splitting of Ti(OH)3-OTi(OH)3 (model cluster for TiO2) at its Ti–O bond by aqueous HF with two etchant molecules taking part, 3 further explicit waters, etchant at 1 mol/L, its parts already together, a path on which the metal first binds the new group; ωB97M-V/C-PCM//B3LYP-D4 (remark: this method missed its lab check; includes the metal's uptake of water; the metal may hold too few waters; forms with a further bridge, which can be much lower, were left out); Gibbs energy of the reactant complex relative to the separated reactants (25 °C): 0.1 kJ/mol; Gibbs energy of the first transition state relative to the separated reactants (Ti-F forms, 25 °C): 15.1 kJ/mol; Gibbs energy of the first intermediate relative to the separated reactants (with the bond whole and a new group other than water on the metal, 25 °C): 7.6 kJ/mol; Gibbs energy of the second transition state relative to the separated reactants (2 H transfers, 25 °C): 11.0 kJ/mol; Gibbs energy of the second intermediate relative to the separated reactants (with the bond whole and a new group other than water on the metal, 25 °C): -17.8 kJ/mol; Gibbs energy of the third transition state relative to the separated reactants (Ti-F forms and 2 H transfers, 25 °C): -4.5 kJ/mol